First-principles data

SiH$_{3}$ on Si-terminated C54 TiSi$_{2}$(111) with preadsorbed N(CH$_{3}$)$_{2}$ (3.7 nm⁻²), 1.36 nm² cell by rev-vdW-DF2 → shortest adsorbate-surface Si-Si bond length 2.31 Å, shortest adsorbate-to-substrate Si–Ti bond distance 2.77 Å, shortest adsorbate-to-substrate H–Ti bond distance 1.91 Å, largest Si-H bond length inside the adsorbate 1.61 Å
SiH$_{3}$SiH$_{2}$ on Si-terminated tetragonal MoSi$_{2}$(112) with 16.9 preadsorbed Si atoms/nm², 1.24 nm² cell by rev-vdW-DF2 (remark: the surface itself rearranges; the layer rearranges into a lower form than its reference; the layer has a lower arrangement that the search missed) → shortest adsorbate-surface Si-Si bond length 2.36 Å, largest Si-H bond length inside the adsorbate 1.50 Å, r(Si–Si) within the adsorbate 2.36 Å